monoclinic NbV3O10 (space group Pm) was studied in MACE-MPA-0+D3(BJ) (machine-learned potential) (remark: doubtful: the cell and its end members may not have kept one structure), where its ΔE_mix vs. Pmmn V2O5 and Pmmn Nb2O5 equals 9.392 meV atom⁻¹.